Simulation summary

initially bare Pd(111), after adsorbing 7.6 Br per nm², 0.79 nm² cell / r2SCAN+rVV10 (remark: a rebuilt layer, which a real surface needn't reach; from a provisional projection; its electronic state is in doubt; r2SCAN+rVV10's magnetism here may be an artefact) / initial mean ICOHP of intact Pd–Pd backbonds, surface Pd later bonded to 1 added Br: -0.91 eV / post-modification mean ICOHP of surviving Pd-Pd back bonds at surface Pd bonded to 1 added Br: -0.85 eV